{"compound": "cubic CaSiO3 perovskite", "system": "-4.5% uniaxial strain along [001], other dimensions held", "method": "rMGGAC", "remark": "doubtful", "hole mass (harmonic mean over directions) [m_e]": 0.908}
{"compound": "orthorhombic SrPtH4", "space_group": "Immm, orthorhombic", "system": "+2.25% shear strain between [001] and [100]", "method": "revTPSS", "hole mass (harmonic mean over directions) [m_e]": 0.477, "energy relative to the unstrained cell [meV/atom]": 0.265, "shear stress [GPa]": 0.318}
{"compound": "triclinic CF5NS2", "space_group": "P-1, triclinic", "system": "-1% biaxial strain in the (100) plane", "method": "r2SCAN+D3(BJ)", "remark": "doubtful", "hole mass (harmonic mean over directions) [m_e]": 4.574}
{"compound": "Al5Sb3Se3", "space_group": "Pmm2", "method": "HLE17", "hole mass (harmonic mean over directions) [m_e]": 0.327}
{"compound": "monoclinic ZnN6", "space_group": "C2, monoclinic", "system": "at 4 GPa", "method": "PBEsol", "hole mass (harmonic mean over directions) [m_e]": 2.829, "median energy of the optical transitions [eV]": 5.677}
{"compound": "triclinic C8H8ClNO6", "space_group": "P-1, triclinic", "system": "at 6 GPa", "method": "rVV10", "remark": "doubtful", "hole mass (harmonic mean over directions) [m_e]": 2.948}
{"compound": "β-GaS", "system": "+0.75% uniaxial strain along [11-20]", "method": "r2SCAN+D4", "hole mass (harmonic mean over directions) [m_e]": 0.546}
{"compound": "tetragonal Cd2GeSiN4", "space_group": "I-42m, tetragonal", "system": "on the lattice of Zn2GeSiN4", "method": "PBEsol", "remark": "doubtful", "hole mass (harmonic mean over directions) [m_e]": 0.490}
{"compound": "monoclinic Bi4SSeTe4", "space_group": "Cm, monoclinic", "method": "rVV10", "hole mass (harmonic mean over directions) [m_e]": 0.164}
{"compound": "rhombohedral Pb4ZnSe3Te2", "space_group": "R-3m, rhombohedral", "method": "r²SCAN", "hole mass (harmonic mean over directions) [m_e]": 0.166}
{"compound": "BeMg2SSe2", "space_group": "Imm2", "method": "LMBJ", "remark": "doubtful", "hole mass (harmonic mean over directions) [m_e]": 0.729}
{"compound": "rhombohedral CdZn5S6", "space_group": "R3, rhombohedral", "system": "+4.5% uniaxial strain along [11-20], other dimensions held", "method": "PBEsol", "hole mass (harmonic mean over directions) [m_e]": 0.409, "energy relative to the unstrained cell [meV/atom]": 13.70, "uniaxial stress, positive in tension [GPa]": 4.945}
{"compound": "K2LiP", "space_group": "Cmcm", "method": "PBEsol", "hole mass (harmonic mean over directions) [m_e]": 2.468, "shear modulus (Hill average) [GPa]": 10.28, "Young's modulus (Hill average) [GPa]": 26.21, "Poisson's ratio (Hill average)": 0.274, "longitudinal speed of sound in a polycrystal [km/s]": 4.372}
{"compound": "orthorhombic C2H6S2", "space_group": "P212121, orthorhombic", "system": "+3% shear strain between [100] and [010]", "method": "rVV10", "hole mass (harmonic mean over directions) [m_e]": 3.994, "energy relative to the unstrained cell [meV/atom]": 0.199, "shear stress [GPa]": 0.207}
{"compound": "LaAuO2", "space_group": "Pnnm", "system": "+1.5% biaxial strain in the (010) plane", "method": "PBEsol", "remark": "doubtful", "hole mass (harmonic mean over directions) [m_e]": 0.996}
{"compound": "monoclinic Mg2CdPbSeTe3", "space_group": "Pm, monoclinic", "method": "rSCAN", "hole mass (harmonic mean over directions) [m_e]": 0.655}
{"compound": "monoclinic C2H5N3O3", "space_group": "Cc, monoclinic", "system": "at 3 GPa", "method": "rVV10", "remark": "doubtful", "hole mass (harmonic mean over directions) [m_e]": 3.496}
{"compound": "rhombohedral Al3PO7", "space_group": "R3m, rhombohedral", "method": "PBEsol", "hole mass (harmonic mean over directions) [m_e]": 2.771, "shear modulus (Hill average) [GPa]": 88.72, "Young's modulus (Hill average) [GPa]": 228.4, "elastic constant C11 [GPa]": 286.5, "elastic constant C12 [GPa]": 114.8}
{"compound": "orthorhombic PbZn3Se3Te", "space_group": "Imm2, orthorhombic", "method": "r²SCAN", "remark": "doubtful", "hole mass (harmonic mean over directions) [m_e]": 0.657}
{"compound": "double perovskite Sr2AlNbO6", "system": "-3% biaxial strain in the (001) plane", "method": "AM05", "remark": "doubtful", "hole mass (harmonic mean over directions) [m_e]": 1.141}
{"compound": "rhombohedral CdNiC2O6", "space_group": "R-3, rhombohedral", "method": "HSE06", "hole mass (harmonic mean over directions) [m_e]": 1.634, "largest spin moment on one atom [μB]": 1.755}
{"compound": "wurtzite ZnSe", "system": "-3% uniaxial strain along [11-20]", "method": "GLLB-SC", "hole mass (harmonic mean over directions) [m_e]": 0.328, "lab value": "unstrained ZnSe (zincblende, F-43m): hole mass = 0.6 m_e (300 K)"}
{"compound": "monoclinic NaLiV2Se3S", "space_group": "C2/m, monoclinic", "system": "+1.5% biaxial strain in the (001) plane", "method": "r²SCAN", "hole mass (harmonic mean over directions) [m_e]": 1.241, "energy relative to the unstrained cell [meV/atom]": 3.630, "mean in-plane stress, positive in tension [GPa]": 2.169}
{"compound": "triclinic C4H4O2", "space_group": "P-1, triclinic", "method": "MN15-L", "remark": "doubtful", "hole mass (harmonic mean over directions) [m_e]": 3.175}
{"compound": "tetragonal Li2ZnSnS4", "space_group": "P-42c, tetragonal", "method": "WC", "hole mass (harmonic mean over directions) [m_e]": 0.580}
{"compound": "2H-MoTe2", "system": "+1.5% biaxial strain in the (11-20) plane", "method": "SCAN", "remark": "doubtful", "hole mass (harmonic mean over directions) [m_e]": 0.725}
{"compound": "triclinic Be2SnGePAs3", "space_group": "P1, triclinic", "system": "at 1 GPa", "method": "r²SCAN", "hole mass (harmonic mean over directions) [m_e]": 0.219}
{"compound": "demicheleite-(Br) (BiSBr)", "space_group": "Pnma", "system": "+1.2% biaxial strain in the (010) plane", "method": "GLLB-SC", "hole mass (harmonic mean over directions) [m_e]": 0.997}
{"compound": "Al4InP2Sb3", "space_group": "Imm2", "system": "+0.75% uniaxial strain along [001]", "method": "r2SCAN+rVV10", "hole mass (harmonic mean over directions) [m_e]": 0.232}
{"compound": "brownmillerite Sr2In2O5", "space_group": "Ima2, orthorhombic", "system": "-1.5% uniaxial strain along [010]", "method": "r²SCAN", "remark": "doubtful", "hole mass (harmonic mean over directions) [m_e]": 0.728}
{"compound": "Ge4SeTe3", "space_group": "Pm", "method": "LDA", "remark": "doubtful: the gap is so narrow that the bands may be inverted", "hole mass (harmonic mean over directions) [m_e]": 0.137}
{"compound": "Cs4CdIn2Cl12", "space_group": "R-3m", "method": "r²SCAN", "remark": "doubtful", "hole mass (harmonic mean over directions) [m_e]": 1.800}